When the band of the rock of CH3 bonded to N (mixed with the rock of CH3 bonded to C; the lower in wavenumber of 2 such; 7 modes per cell) at the reacting site after the step Hf(NEtMe)4 → Hf(NEtMe)3* + NEtMe* on pristine Si(100) in the p(2×2) asymmetric-dimer structure (1.2 nm² surface cell) is calculated with PBEsol (remark: not checked against measurements; the product may have lower forms), the integrated IR absorption intensity per cell, polarised along the surface normal is 5.2 km/mol.
When the band of the O-H stretch of OH bonded to Si (2 modes per cell) at the reacting site before the step Hf-O-H* + ZrCl4 → Hf-O-ZrCl3* + HCl (earlier: HfCl4 binds at O-H and loses Cl as HCl, then H2O replaces the grafted group's Cl with OH, releasing HCl (three times)) on hydroxylated α-cristobalite SiO$_2$(101) (single silanols, 4.9 OH/nm²) (1.6 nm² surface cell) is calculated with rev-vdW-DF2 (remark: not checked against measurements), the integrated IR absorption intensity per cell, polarised along the surface normal is 7.5 km/mol.